Computed values

formula & space group & system & theory & remark & result \\
\hline
ordered Si$_{0.5}$Sn$_{0.5}$ (100) surface & #53 & 4.2-Å-thick slab passivated with hydrogen & HSE06 & - & theoretical band-gap energy 2.29 eV \\
NbIr3 & Pm-3m & Mo substituting for Ir, 1 in 24 & rev-vdW-DF2 & doubtful: it includes the strain energy of another functional's geometry & substitution energy E$_{sub}$ 0.93 eV \\
Fe$_3$Al$_4$ & #12 & neutral iron vacancy defect (VFe) (next to 7 Al and 5 Fe), supercell of 42 atoms, under aluminum-rich conditions & MACE-MPA-0 (machine-learned potential) & - & ΔE$_f$ 0.63 eV \\
MgCd5Te6 & P2 & P substituting for Te (next to 4 Cd), 1 in 12 & r2SCAN & - & length of lattice vector a 6.487 Å; cell parameter along the b axis 6.488 Å; c-axis lattice parameter 10.23 Å; mean dopant–neighbour distance over the 4 closest atoms 2.519 Å; relative change in mean atomic volume -2.862 % \\